DFT results

Q: What does RPA@PBEsol give for TaOsRh2 [P4/mmm] (remark: doubtful: it includes the strain energy of another functional's geometry)?
A: The energy of formation is -0.43 eV per atom.

Task: estimate the hybrid DFT (HSE06) result for chalcopyrite GaAlP2 (remark: doubtful: it includes the strain energy of another functional's geometry).
Answer: energy of formation -0.62 eV per atom

Q: What does DFT (PBEsol) give for VTa2NbC4 [Pmmm]?
A: The energy of formation is -0.60 eV per atom.

Task: estimate the rev-vdW-DF2 result for AuZnGe [F-43m].
Answer: energy of formation -0.08 eV per atom